Ni substituting for Si in 4H-silicon carbide (4H polytype, charge +1, spin 1/2, on the hexagonal site of Si, about Cs symmetry, nucleus: Si with 4 C at 1.87 to 1.90 Å, 3.13 Å from the atom with the most spin) was studied in DD-PBE0 on HSE06 geometries, where its integrated spin magnetization in the atom's Voronoi volume equals 0.012 electrons.
Within DD-PBE0 on HSE06 geometries, a pair made of N in an interstitial position and Sn at a substitutional site in diamond cubic silicon (Fd-3m) (charge 0, spin 1/2, about Cs symmetry, nucleus: Si with 3 Si at 2.34 to 2.37 Å and 1 Sn at 2.64 Å, 5.77 Å from the atom with the most spin) (remark: sensitive to the k-mesh) is found to have an integrated spin magnetization in the atom's Voronoi volume of 0.075 electrons.
Within r2SCAN on HSE06 geometries, a pair made of an O-site vacancy and Sn substituting for Hf in m-hafnia (charge +1, spin 1/2, on the O site with 3 Hf at a mean 2.08 Å, about C1 symmetry, nucleus: Hf with 6 O at 2.01 to 2.21 Å, 3.38 Å from the atom with the most spin) (remark: this charge is never the stable one) is found to have an integrated spin magnetization in the atom's Voronoi volume of 0.030 electrons.